DFT results

Al8AsP3Sb4 (R3m) by PBE+D3(BJ) (remark: doubtful: it includes the strain energy of another functional's geometry) → enthalpy of formation -0.2 eV/atom
PbSe (Cmcm), sheet, 3 layers by HSE06@PBE → ionization potential (IP) 4.8 eV
hexagonal nickel antimonide, (10-10) surface, film thickness 13.7 Å by PET-OMat-S (machine-learned potential) → surface energy γ 0.9 J/m^2
B20 PtAl, (001) surface, film thickness 4.9 Å by DFT (PBE) → density of electronic states g(E) within roughly 0.2 eV on either side of the Fermi level 0.535 states/eV per atom
monoclinic technetium dioxide by SevenNet-l3i5 (machine-learned potential) → cell volume per atom 11 Å^3/atom
In2SbAs (P-4m2) by PET-OMat-S (machine-learned potential) → θ_D from elastic constants 205.7 K
Cu2GaScO4 (P-3m1), neutral Sc vacancy, 32-atom cell, from the pure elements by DFT (PBEsol) → formation energy E_f 10.9 eV
Mg3Au (P63/mmc), (0001) surface, film thickness 8.6 Å by EAM (force field) → surface energy γ 0.3 J/m^2
Sc2InN3, (001) thin film, ~10 Å slab cut parallel to {110} of the cubic parent structure, with Y occupying the outermost Sc sites by r2SCAN meta-GGA → E_vac − E_CBM 2.1 eV
MgZnSe2 (P3m1), (11-20) surface, film thickness 4.1 Å by AM05 → E_vac − E_CBM 3.1 eV
Ga2SeS (P3m1), 2D sheet, 3-layer slab by PBE+D3(BJ) → average nearest-neighbor distance 2.419 angstrom, vertical distance between the top and bottom atoms 20.42 angstrom, average layer spacing d_avg 7.838 angstrom
WGeSi (I4mm), neutral germanium-on-tungsten antisite defect, 27-atom supercell, referenced to the pure elements by MS2 (remark: doubtful: it includes the strain energy of another functional's geometry) → formation energy E_f 4.0 eV